Calculated properties

gaseous AlCl3(py), name: trichloro(pyridine)aluminium by binary-encounter-Bethe (BEB) theory on G0W0 levels//ωB97X-D3(BJ) (remark: not checked against measurements) → total cross section for ionization by electron impact at 12 eV 0.583 Å², total cross section for ionization by electron impact at 15 eV 3.80 Å², total cross section for ionization by electron impact at 20 eV 9.59 Å², total cross section for ionization by electron impact at 30 eV 17.8 Å², total cross section for ionization by electron impact at 50 eV 24.3 Å², total cross section for ionization by electron impact at 70 eV 25.5 Å²
gaseous Hf(CH3O)2(OH)2 by ωB97X-D3(BJ) → electric dipole moment 0.10 D
pristine (-111) facet of m-ZrO2, surface O atom (bonded to 2 Zr, and to Ti of the adsorbate; level with the adsorbate-free surface's top heavy atom; one of 2 alike) beside the adsorbed product of the step TiCl3* → TiCl2* + Cl* (earlier: TiCl4 dissociates at its bond to Cl), coverage 0.75 per nm² by r²SCAN+rVV10 (remark: the product may have lower forms) → minimum bond distance r_min(O–Zr) 2.23 Å, largest bonded O–Zr distance 2.36 Å, O–Ti bond length to the adsorbate 1.80 Å
2×1-reconstructed Ge(100) with OH and H sharing each dimer and no alternation of the OH side along the row, reaction O-H* + InMe3 → O-InMe2* + CH4 (first ligand exchange), 1.28 nm² cell by r²SCAN+rVV10 → In-O internuclear distance across the new bond in the optimized product structure 2.09 Å
Au adatom defect in free-standing monolayer BiOCl by HSE06 hybrid DFT (remark: the same atoms are lower as another defect; a carrier spreads over the cell; such sites, shapes and spins missed their lab check) → M_tot (spin only, q = 0) 1 μB, Au–Cl bond length to the nearest neighbor (q = 0) 2.29 Å, Au atom height h relative to the outer atomic plane of the sheet at charge 0 0.87 Å, Au Bader charge, charge state 0 0.27 e
bare wurtzite ZnO(10-10), reaction ZnEt2 → ZnEt* + Et* (dissociative adsorption), 1.34 nm² cell by r²SCAN+rVV10 → Zn-O internuclear distance across the new bond in the optimized product structure 2.14 Å, C-Zn internuclear distance across the new bond in the optimized product structure 2.00 Å
α-cristobalite SiO2(101) with 4.9 single silanols per nm², after adding 2.5 HF per nm², one impact of a neutral 25 eV Ar atom, incident along the normal, on a line that passes 1.30 Å from O 1.1 Å below the top and 0.26 Å from Si 2.1 Å below the top, slab at 0 K, depths below the host's highest atom, negative above it by r²SCAN molecular dynamics (remark: one trajectory, not a mean) → lattice kinetic energy of the slab at time 38.7 fs 4.21 eV, lattice kinetic energy of the slab at time 44.7 fs 8.38 eV, lattice kinetic energy of the slab at time 80.7 fs 8.54 eV, lattice kinetic energy of the slab at time 101.7 fs 9.75 eV, lattice kinetic energy of the slab at time 121.2 fs 9.06 eV, lattice kinetic energy of the slab at time 160.2 fs 6.14 eV
deposition of NiAl(s) from Ni(PF3)4(g), 1/2 (AlI3)2(g) and 3/2 H2(g) releasing 4 PF3(g) and 3 HI(g) by r²SCAN+rVV10//rev-vdW-DF2 (remark: this method missed its lab check, putting depositions too far uphill) → reaction free energy at 300 °C with each gas at 1 bar 0.70 eV, reaction free energy at 400 °C with each gas at 1 bar 0.08 eV
surface reaction CH2N(a) → HCN(a) + H(a) on the Al termination of θ-CuAl2(001) in the presence of preadsorbed N (8.2 atoms per nm²), 1.46 nm² cell by r²SCAN+rVV10//rev-vdW-DF2 (remark: the same calculation in rev-vdW-DF2 missed its lab check on clean surfaces' barriers; the layer has a lower arrangement that the search missed; the surface itself rearranges; the layer rearranges into a higher form than its reference, and a lower one may exist; the search may have missed a lower arrangement of the layer; may include a further rebuilding of the surface) → E_TS(covered) − E_TS(clean), both relative to the gas phase -0.90 eV
amorphous form of Ga2O3, Ga atom (bonded to 4 O; to 5 O without the defect; 3.44 Å from the defect) at an O vacancy holding two H (charge 0; as two H on metals; the missing O was bonded to 3 Ga; nearest metals Ga at 1.9 Å, Ga at 2.2 Å, Ga at 2.6 Å, Ga at 2.7 Å and Ga at 2.9 Å) by r2SCAN meta-GGA (remark: such values missed their lab check; a learned potential made the glass) → ⁷¹Ga quadrupole coupling C_Q (eQV_zz/h) -8.9 MHz, EFG tensor asymmetry 0.84
rutile TiO2 codoped with 1 Sb_Ti and 1 N_O per 16 f.u., lowest arrangement found, stress-free, space group Fmm2, the ideal rutile cell's axes a ≤ b, single domain at 0 K and fixed strain by DFT-LDA (remark: the same calculation in r2SCAN+rVV10 missed its lab check; functionals disagree on whether it's polar; the cell is polar, so this may be a frozen ferroelectric's response; undoped rutile TiO2 comes out much too soft) → lowest eigenvalue of ε(0) 145, intermediate principal static relative permittivity 166, highest principal value of the static permittivity tensor 435
Si–N bond-breaking reaction between H3PO4 and Si(OH)3-NHSiH3 (silicon nitride in the cluster approximation) under aqueous conditions, no further explicit waters, etchant at 1 mol/L, associative path by r²SCAN-D4/SMD//B3LYP-D4 (remark: this method missed its lab check; ωB97M-V's Si-N barriers are far below those from measured etch rates) → largest free energy barrier at 25 °C measured from the reactants or any preceding minimum 24.5 kJ/mol, log10 of the per-bond transition state theory rate in s⁻¹ at 25 °C in 1 M etchant 8.5
defective SrZrO3 in the perovskite structure with 1 Sr vacancy and 2 Zr-site Nb per 8 f.u., lowest arrangement found, stress-free, space group P1, pseudocubic axes a ≤ b ≤ c by DFT-LDA (remark: not checked against measurements) → lattice parameter a 4.014 Å, lattice constant b 4.020 Å, length of lattice vector c 4.037 Å, cell volume per formula unit 65.15 Å3, average M–X–M angle between connected octahedra 157.7 °, largest cell-angle deviation Δθ_max from 90° 0.3 °
molybdenite (molybdenum(IV) sulfide) in No. 194, N–N defect pair (N_S–N_S), 2H polytype, at the measured lattice, charge 0, D3h symmetry, local vibrational mode: the highest of 4, mainly a stretch of N-N by r2SCAN meta-GGA (remark: the structure may be metastable in r2SCAN) → ¹⁴N → ¹⁵N isotope shift of the harmonic frequency with both defect N atoms substituted -24.6 1/cm
adsorbate-free Co(0001), surface Co atom (bonded to 9 Co, and to 2 N of the adsorbate; level with the adsorbate-free surface's top heavy atom) beside intact adsorbed N2O, coverage 1.19 per nm² by PBEsol ΔSCF on r²SCAN+rVV10 geometries (remark: its calibration, in a metal, may not carry over; at best metastable, as a reacted form is lower; about the mean of a spin-split line) → E_B(Co 2p3/2) (E_F = 0, calibrated to one experimental line) 778.21 eV
gaseous SbH2Me, name: dihydrido(methyl)antimony by binary-encounter-Bethe (BEB) theory on G0W0 levels//ωB97X-D3(BJ) (remark: not checked against measurements) → total cross section for ionization by electron impact at 10 eV 0.172 Å², total cross section for ionization by electron impact at 12 eV 0.747 Å², total cross section for ionization by electron impact at 15 eV 2.15 Å², total cross section for ionization by electron impact at 20 eV 4.48 Å², total cross section for ionization by electron impact at 30 eV 7.35 Å², total cross section for ionization by electron impact at 50 eV 9.04 Å²